First-principles data

* RuIr (P4/mmm), (110) surface, 9.6 Å film: DFT-PBEsol (remark: doubtful: it includes the strain energy of another functional's geometry) γ_surf 3.53 J/m2